First-principles data

Within RPBE//rev-vdW-DF2, Ni(CH<sub>2</sub>CHCH<sub>2</sub>)(CH<sub>2</sub>CHCH)* → Ni(CH<sub>2</sub>CHCH<sub>2</sub>)* + CH<sub>2</sub>CHCH* over Ni-terminated δ-Ni<sub>2</sub>Si (100) (b < a < c) (remark: the saddle has no imaginary mode on a rigid slab) is found to have an activation energy (E<sub>a</sub>) relative to the adsorbed reactant state of 0.42 eV.
gaseous GeClBr (name: bromochlorogermylene) was studied in binary-encounter-Bethe (BEB) theory on Hartree-Fock orbitals with an ωB97M-V threshold (remark: not checked against measurements), where its Maxwellian-averaged ionization rate coefficient at an electron temperature of 2 eV equals 3e-16 m³/s, its Maxwellian-averaged ionization rate coefficient at an electron temperature of 3 eV equals 2.6e-15 m³/s, its Maxwellian-averaged ionization rate coefficient at an electron temperature of 5 eV equals 1.7e-14 m³/s and its Maxwellian-averaged ionization rate coefficient at an electron temperature of 10 eV equals 8.3e-14 m³/s.